rMS-RPBEl predicts that Sc2AgAuAl2 (P3) (remark: doubtful: it includes the strain energy of another functional's geometry) has an alloy formation enthalpy from the P-62c parent compounds ScAuAl and ScAgAl of 2.388 meV/atom.
PET-OMAD-S+D3(BJ) (machine-learned potential) predicts that a Bi atom occupying a Ga lattice site in SC16 gallium arsenide (on 1 of 16 sublattice sites) has a substitution energy E_sub of 1.00 eV.
DFT (LDA) predicts that a two-dimensional structure of ordered Zr0.25Ti0.75Se2 (R-3m) (1 layer thick) (remark: doubtful) has a workfunction of 5.57 eV.
PET-OMat-S+D3(BJ) (machine-learned potential) gives silicon ditelluride (C2/c) an atomic volume of 32.7 Å3/atom.
optB88-vdW predicts that a neutral Pd vacancy (14-fold site) in Pd3Ni3Ag2Sn4 (P2/m) (24-atom cell) has a near-Fermi-level density of states (DOS, window half-width ≈ 0.4 eV) of 0.413 states/eV per atom.
DFT-HSE06 predicts that Sn substituting for Al in Ni2AlO4 (I41/amd) (1 in 4) has a near-Fermi-level density of states (DOS, window half-width ≈ 0.4 eV) of 0.063 states/eV per atom, a degree of spin polarisation around EF of 99.28 %, a total magnetic moment per cell of 13 μB and a largest local magnetic moment (spin contribution) of 1.710 μB.
rMS-RPBEl predicts that the (010) surface plane of arsenopyrite-type iridium pernitride (9.8-Å-thick slab) (remark: doubtful: it includes the strain energy of another functional's geometry) has a surface energy σ of 2.29 J m⁻².
DFT-PBEsol predicts that the (11-20) surface of FeCoPtNi (R3m) (3.9 Å film) has a near-Fermi-level density of states (DOS, window half-width ≈ 0.2 eV) of 1.332 states/eV per atom, a degree of spin polarisation around EF of -61.60 % and a largest local magnetic moment (spin contribution) of 2.964 μB.
AM05 gives Ga substituting for Sn (site 2 of 4) in Sn4Si3Ge5 (Cm) (25% Ga) a near-Fermi-level density of states (DOS, window half-width ≈ 0.4 eV) of 0.197 states/eV per atom.
r2SCAN+SOC predicts that NbCuTe2 (P21/m) (remark: doubtful: it includes the strain energy of another functional's geometry) has a ΔHf of -0.39 eV per atom.
DFT-PBEsol predicts that a neutral vacant vanadium site (12-fold site) in TiVCSi (Pmm2) (32-atom supercell) (remark: doubtful: the average over energy may be far from the value at the Fermi level itself, and can even change the other way) has a near-Fermi-level density of states (DOS, window half-width ≈ 0.4 eV) of 0.671 states/eV per atom.
SG4 gives the (110) surface plane of Y3PdZn2 (P4/mmm) (9.9-Å-thick slab) (remark: doubtful: it includes the strain energy of another functional's geometry) a surface energy σ of 1.23 J m⁻².